amorphous In-Ga-Zn-O (In:Ga:Zn = 3:1:2), H on metal at interstitial H (charge -1) / LAK on r²SCAN geometries (remark: such values missed their lab check, which had only other elements; a learned potential made the glass; some sites aren't minima in HSE06; some sites include a lasting rearrangement of the glass; most sites probably have a lower form) / size of the quadrupole coupling C_Q of ²H (mean over the 8 sites where it's bonded to 1 In and 1 Zn) 0.052 MHz
amorphous Ga-Zn mixed oxide with a molar Ga-to-Zn ratio of 2:1, hydroxyl's H at interstitial H (charge -1; with two electrons trapped on metals) / HSE06 on r²SCAN geometries (remark: such values missed their lab check, which had only other elements; a learned potential made the glass; most sites include a lasting rearrangement of the glass; most sites are probably less stable than at charge +1) / size of the quadrupole coupling C_Q of ²H (mean over 6 sites) 0.221 MHz / size of the quadrupole coupling C_Q of ²H (lowest of 6 sites) 0.168 MHz / size of the quadrupole coupling C_Q of ²H (highest of 6 sites) 0.298 MHz / scatter (1σ) of the size of the quadrupole coupling C_Q of ²H (over 6 sites) 0.047 MHz
amorphous InGaZnO4 cooled from the melt at 3 K/ps, H on metal at an O vacancy holding two H (charge 0) / LAK on r²SCAN geometries (remark: such values missed their lab check, which had only other elements; a learned potential made the glass; some sites include a lasting rearrangement of the glass) / size of the quadrupole coupling C_Q of ²H (mean over 14 sites) 0.065 MHz / size of the quadrupole coupling C_Q of ²H (lowest of 14 sites) 0.042 MHz / size of the quadrupole coupling C_Q of ²H (highest of 14 sites) 0.089 MHz / scatter (1σ) of the size of the quadrupole coupling C_Q of ²H (over 14 sites) 0.013 MHz
amorphous In-Ga oxide (In:Ga = 1:5), H on metal at an O vacancy holding one H (charge +1) / r2SCAN (remark: such values missed their lab check, which had only other elements; a learned potential made the glass; some sites include a lasting rearrangement of the glass) / size of the quadrupole coupling C_Q of ²H (mean over 6 sites) 0.072 MHz / size of the quadrupole coupling C_Q of ²H (lowest of 6 sites) 0.061 MHz / size of the quadrupole coupling C_Q of ²H (highest of 6 sites) 0.082 MHz / scatter (1σ) of the size of the quadrupole coupling C_Q of ²H (over 6 sites) 0.009 MHz